monoclinic GeSiC₃ (#8) by PBEsol → density of states within about 0.4 eV of the Fermi level 0.141 states/eV per atom
tetragonal TiV₂Sb (#131), neutral vanadium vacancy (Vac_V), supercell of 32 atoms by PBEsol → density of states within about 0.4 eV of the Fermi level 1.157 states/eV per atom
hexagonal Hf₆PtAl₂ (#189) by vdW-DF3-opt1 → density of states within about 0.4 eV of the Fermi level 0.880 states/eV per atom
monoclinic ZrTa₅Mo₆ (#12), neutral antisite zirconium on the molybdenum sublattice (Zr_Mo) (14-fold site), supercell of 24 atoms by optB88-vdW → density of states within about 0.4 eV of the Fermi level 0.905 states/eV per atom
monoclinic CaYO₄ (#8) by HSE06 → density of states within about 0.4 eV of the Fermi level 0.358 states/eV per atom
tetragonal Hf₂CoNi (#123) by r2SCAN → density of states within about 0.4 eV of the Fermi level 0.938 states/eV per atom
triclinic SnGe₁₃ (#1) by r2SCAN+rVV10 → density of states within about 0.4 eV of the Fermi level 0.024 states/eV per atom
tetragonal Hf₅PtZn₄ (#123), indium-for-zinc substitution (In_Zn) (next to 8 Hf, 1 Pt and 5 Zn), 1 out of 16 by HSE06 → density of states within about 0.4 eV of the Fermi level 0.432 states/eV per atom
monoclinic TiIr₂ (#12), iron-for-iridium substitution (Fe_Ir) (next to 7 Ir and 5 Ti), 1 out of 24 by PBEsol → density of states within about 0.4 eV of the Fermi level 0.636 states/eV per atom, spin polarisation near the Fermi level -3.88 %, net spin moment of the cell 1.324 μB, largest spin moment on one atom 1.629 μB
tetragonal ZrPd₂ (#139), neutral antisite zirconium on the palladium sublattice (Zr_Pd), supercell of 27 atoms by r2SCAN+SOC → density of states within about 0.4 eV of the Fermi level 0.512 states/eV per atom
tetragonal Ba₂FeNbO₆ (#123), hafnium-for-niobium substitution (Hf_Nb), 1 out of 4 by PBEsol (remark: not the ground state) → density of states within about 0.4 eV of the Fermi level 0.212 states/eV per atom, spin polarisation near the Fermi level -42.15 %, largest spin moment on one atom 3.435 μB
tetragonal Mn₂Fe₂NiPd₂ (#107) by PBEsol → density of states within about 0.4 eV of the Fermi level 1.166 states/eV per atom, spin polarisation near the Fermi level 16.32 %, largest spin moment on one atom 2.977 μB
orthorhombic Y₂GaAu (#38) by r2SCAN → density of states within about 0.4 eV of the Fermi level 0.656 states/eV per atom
rhombohedral Si₆C (#160) by r2SCAN+SOC → density of states within about 0.4 eV of the Fermi level 0.068 states/eV per atom
orthorhombic Ge₂Si₃C₃ (#38), neutral silicon vacancy (V_Si) (3-fold site), supercell of 32 atoms by LDA → density of states within about 0.4 eV of the Fermi level 0.118 states/eV per atom
tetragonal ZrTi₃PdAu (#139) by r2SCAN → density of states within about 0.4 eV of the Fermi level 0.737 states/eV per atom, shear modulus (Hill average) 36.60 GPa, Young's modulus (Hill average) 100.8 GPa, energy of mixing from Zr4PdAu and Ti4PdAu in the P4/mmm structure 35.63 meV/atom, Poisson's ratio (Hill average) 0.377, longitudinal speed of sound in a polycrystal 4.679 km/s
tetragonal HfZrTi₃N₅ (#107), carbon-for-nitrogen substitution (C_N) (next to 1 Hf, 4 Ti and 1 Zr), 20% C doping by r2SCAN+SOC → density of states within about 0.4 eV of the Fermi level 0.360 states/eV per atom
hexagonal Zr₃O (#182) by BEEF-vdW → density of states within about 0.4 eV of the Fermi level 0.709 states/eV per atom
orthorhombic ZrCuGa (#62), iron-for-copper substitution (Fe_Cu), 1 out of 8 by HSE06 (remark: doubtful: this method may have relaxed the cell to another structure than the given one) → density of states within about 0.4 eV of the Fermi level 0.321 states/eV per atom
hexagonal Ti₆Al₂P (#189) by MS0 → density of states within about 0.4 eV of the Fermi level 0.820 states/eV per atom
hexagonal Ca₅Mg (#187), neutral calcium vacancy (V_Ca) (site 2 of 3), supercell of 24 atoms by PBEsol → density of states within about 0.4 eV of the Fermi level 1.209 states/eV per atom
FeAl3Si2 (Pbcn), As substituting for Si, 1 in 8 by HSE06 → density of states within about 0.4 eV of the Fermi level 0.179 states/eV per atom
Ge7C (Pmm2), P substituting for Ge (site 2 of 5), 3.57% P by GFN1-xTB (tight binding) → density of states within about 0.4 eV of the Fermi level 0.117 states/eV per atom
Zr2WTi2C5 (R3m) by r2SCAN+SOC → density of states within about 0.4 eV of the Fermi level 0.237 states/eV per atom
MgLa3Pt2AuIn2 (Amm2) by HSE06 → density of states within about 0.4 eV of the Fermi level 0.523 states/eV per atom
ZrPtGa (P-62m) by SG4 → density of states within about 0.4 eV of the Fermi level 0.370 states/eV per atom
Zr4C3P (P63/mmc), Sc substituting for Zr (6-fold site), 1 in 24 by HSE06 → density of states within about 0.4 eV of the Fermi level 0.154 states/eV per atom
hexagonal Ti₄C₃Bi (#194), arsenic-for-bismuth substitution (As_Bi), 12.5% As doping by PBEsol → density of states within about 0.4 eV of the Fermi level 0.446 states/eV per atom
cubic Cr (#223), ruthenium on a lattice site (Ru_Cr) (12-fold site), 1 out of 32 by PBEsol → density of states within about 0.4 eV of the Fermi level 0.881 states/eV per atom
triclinic Sr₃Zn₃Al (#2) by HSE12 → density of states within about 0.4 eV of the Fermi level 0.524 states/eV per atom
tetragonal Mg₂Au₉Zn (#123), mercury-for-gold substitution (Hg_Au) (site 1 of 4), 1 out of 18 by PBEsol (remark: doubtful) → density of states within about 0.4 eV of the Fermi level 0.294 states/eV per atom
trigonal La₃N₂S (#164), neutral sulfur vacancy (V_S), supercell of 24 atoms by HSE06 → density of states within about 0.4 eV of the Fermi level 0.304 states/eV per atom